RPBE//rev-vdW-DF2 predicts that the dissociation of adsorbed MoO2I2 into adsorbed MoO2I and I on O-precovered Mo(110) (10.7 O atoms per nm²) (simulation cell of 1.12 nm² in the surface plane) (remark: this method puts whole depositions too far uphill; the layer rearranges into a higher form than its reference, and a lower one may exist; it may split as it lands; the layer has a lower arrangement that the search missed) has a ΔEr (each adsorbed species calculated separately) of -0.52 eV.